Calculated properties

## SiO2 (amorphous, OH coverage 4.1 nm⁻²), reaction O-H* + O-Si(OH)3* → (O)2Si(OH)2* + H2O (condensation; following O-H* + SiCl4 → O-SiCl3* + HCl and then O-SiCl3* + H2O → O-SiCl2(OH)* + HCl and then O-SiCl2(OH)* + H2O → O-SiCl(OH)2* + HCl and then O-SiCl(OH)2* + H2O → O-Si(OH)3* + HCl; the grafted Si is bonded to one O of the surface), computational cell spanning 1.45 nm^2
transition-state theory on RPBE//r2SCAN+rVV10 results
remark: not checked against measurements; one patch of a glass that a learned potential made; this method's largest rise lies between other states
log_10 of the elementary rate constant k in s⁻¹ for passage over the barrier at T = 100 °C: -4.0
log_10 of the elementary rate constant k in s⁻¹ for passage over the barrier at T = 200 °C: -0.7
log_10 of the elementary rate constant k in s⁻¹ for passage over the barrier at T = 300 °C: 1.4
log_10 of the elementary rate constant k in s⁻¹ for passage over the barrier at T = 400 °C: 3.0

## Si(100)-2×1 with the dangling bond of every dimer atom saturated by one F, etch step (*O)(*Si)(*SiF)SiF + HF(g) → (*O)(*Si)SiF2 + *SiHF (HF breaking the Si-Si dimer bond; O inserted in one of its back bonds), lateral cell size: 1.18 nm²
transition-state theory on rev-vdW-DF2//r2SCAN+rVV10 results
remark: r2SCAN+rVV10 missed its lab check on barriers
log base 10 of the per-second reaction rate constant of the adsorbed species at 25 °C: -12.1
log base 10 of the per-second reaction rate constant of the adsorbed species at 250 °C: -1.7
log base 10 of the per-second reaction rate constant of the adsorbed species at 600 °C: 3.9

## β-Si3N4(0001) with NH2 at 6.0 × 10¹⁴ cm⁻² and NH at 6.0 × 10¹⁴ cm⁻², reaction N-SiH(NMe2)2* + N → N-SiH(NMe2)(NMeCH2)* + NH (hydrogen abstraction by a radical; following N-H* + SiH(NMe2)3 → N-SiH(NMe2)2* + HNMe2; the grafted Si is bonded to one NH of the surface), computational cell spanning 1.50 nm^2
transition-state theory on rev-vdW-DF2//r2SCAN+rVV10 results
remark: not checked against measurements; the products lie above the transition state
base-10 log of the elementary-step rate constant, in s⁻¹, from the adsorbed initial state at 300 °C: 10.7
base-10 log of the elementary-step rate constant, in s⁻¹, from the adsorbed initial state at 400 °C: 11.1

## otherwise clean Ge(001)-2×1, reaction SiHCl2* → SiHCl* + Cl* (decomposition of an adsorbed fragment; the group's Cl moves to a surface Ge atom that is bonded to its site, and its Si atom bonds to a surface Ge atom that is bonded to its site) at neighbouring atoms of two dimers in one row (Ge-SiHCl2 and Ge-H), 2.56 nm² cell
transition-state theory on RPBE//r2SCAN+rVV10 results
remark: r2SCAN+rVV10 missed its lab check on barriers; a state with two lone dangling bonds may have a lower, spin-polarized form; the reference surface relaxed to a lower form
log10 of the rate coefficient for crossing the barrier, in s⁻¹, at 300 °C: 4.9
log10 of the rate coefficient for crossing the barrier, in s⁻¹, at 400 °C: 6.0
log10 of the rate coefficient for crossing the barrier, in s⁻¹, at 500 °C: 6.9